- ZnCo2Zr [Fm-3m, cubic]: DFT-r2SCAN mean Bader basin volume (Zr) 13.1 Å³, mean Bader basin volume (Co) 14.7 Å³, mean Bader basin volume (Zn) 13.2 Å³
- InZn5Ca2 [Cmcm, orthorhombic]: DFT-r2SCAN nearest neighbours (Zn–Zn) 2.51 Å, nearest neighbours (Zn–In) 2.69 Å, nearest neighbours (Ca–Zn) 3.06 Å
- AlAu2Ba6 [Immm, orthorhombic]: DFT-r2SCAN states at Fermi level with spin-orbit coupling 0.79 per eV per atom
- PaSc3Rb3Te8 [R-3m, rhombohedral]: r2SCAN+rVV10 field gradient Vzz (Rb) -3.82 ×10²¹ V/m², field gradient's asymmetry (Rb) 0.60, quadrupole coupling size (Rb) 12.3 MHz, highest NQR line (Rb) 6.53 MHz, field gradient Vzz (Sc) -0.31 ×10²¹ V/m², field gradient's asymmetry (Sc) 0.63